{"formula": "low-density amorphous InGaZnO4 (4.75 g/cm³)", "case": "Zn atom (bonded to 4 O; 3.77 Å from the defect) at interstitial H (charge -1; as a hydroxyl; nearest metals Ga at 2.3 Å, Zn at 2.5 Å, Ga at 2.7 Å, Ga at 2.8 Å and Zn at 3.0 Å)", "xc": "LAK on r²SCAN geometries", "remark": "such values missed their lab check; a learned potential made the glass; it may ionize in a larger cell; metals trap two of the electrons, and in HSE06 such forms are almost never as stable as charge +1; includes a lasting rearrangement of the glass", "⁶⁷Zn quadrupolar coupling constant C_Q [MHz]": 38.7}